Calculated properties

Q: What does AM05 give for GaIn3P2Sb2 in R3m (ε_biax = +3.6% in the (0001) plane)?
A: The density of states within about 0.2 eV of the Fermi level is 0.047 states/eV per atom.

Task: estimate the HSE06+D3(BJ) result for 1T-palladium diselenide (at p = 2 GPa).
Answer: density of states within about 0.2 eV of the Fermi level 0.305 states/eV per atom and mean Fermi velocity 5.647 10⁵ m/s

Task: estimate the HISS result for InPdTa in Cmcm.
Answer: density of states within about 0.2 eV of the Fermi level 0.261 states/eV per atom

Q: What does SOGGA give for MgS4V2 in C2/m (in the unit cell of MgV2Se4)?
A: The density of states within about 0.2 eV of the Fermi level is 0.557 states/eV per atom, the spin polarisation near the Fermi level is -10.38 % and the largest spin moment on one atom is 0.151 μB.